Calculated properties

When the point defect Ru_i in monoclinic HfO2 [P21/c] (charge +2, spin 1, about Ci symmetry, nucleus: Hf with 7 O at 2.03 to 2.23 Å, 3.8 Å from the atom with the most spin, mean of 2 alike) is calculated with HSE06 (remark: hardly checked against measurements for such a metal; the ground state is unsure; the isotropic part lacks core polarization), the isotropic ¹⁷⁷Hf hyperfine coupling a is 3.80 MHz and the axial ¹⁷⁷Hf hyperfine coupling b (A∥ = a + 2b) is 0.41 MHz.
We ran r2SCAN on HSE06 geometries on Al_Hf-V_O in monoclinic HfZrO4 [Pc] (polar orthorhombic phase, Hf and Zr in alternate (001) planes, charge +2, spin 1/2, on the O site with 2 Hf and 2 Zr at a mean 2.19 Å, about C1 symmetry, nucleus: Hf with 7 O at 2.04 to 2.50 Å, 2.5 Å from the atom with the most spin) (remark: the isotropic part lacks core polarization) and found that its isotropic ¹⁷⁷Hf hyperfine coupling a is -8.82 MHz and its axial ¹⁷⁷Hf hyperfine coupling b (A∥ = a + 2b) is 0.29 MHz.
We ran PBEsol on HSE06 geometries on the point defect N_O in hafnon (HfSiO4) (charge 0, spin 1/2, about Cs symmetry, nucleus: Hf with 7 O at 2.11 to 2.31 Å and 1 N at 2.27 Å, 2.27 Å from the atom with the most spin) (remark: the isotropic part lacks core polarization) and found that its isotropic ¹⁷⁷Hf hyperfine coupling a is -15.1 MHz and its axial ¹⁷⁷Hf hyperfine coupling b (A∥ = a + 2b) is -0.52 MHz.